First-principles data

compound	symmetry	method	result
K₃PdSc₂O₆	C2/m	HSE	calculated minimum vertical gap between the valence and conduction bands 2.60 eV
Y₃GeS₂	P3̄m1	r²SCAN	avg. Bader charge (Y) 1.76 e; avg. Bader charge (Ge) -2.06 e; avg. Bader charge (S) -1.61 e